First-principles data

- SnHf2SSe5 [P3m1]: r2SCAN+D3(BJ) hole conductivity effective mass (directional harmonic mean) 0.307 mₑ
- Ta5VRhNi [P1], P1 order with 58% unlike pairs: r²SCAN atomic volume 16.0 Å^3/atom
- HgPt2Sc [P4/mmm]: PBEsol (remark: doubtful: two programs disagree under PBEsol) index of refraction n for 193 nm light 1.011
- Zn2Rh3Sb [P-3m1], -1.6% uniaxial strain along [11-20]: r²SCAN electronic DOS in a window of about ±0.2 eV centered on the Fermi energy 0.381 states/eV per atom